| Formula | Space group | Theory | Enthalpy of formation [eV atom⁻¹] |
|---|---|---|---|
| Hf4NbMoC6 | Amm2 | r2SCAN meta-GGA | -0.67 |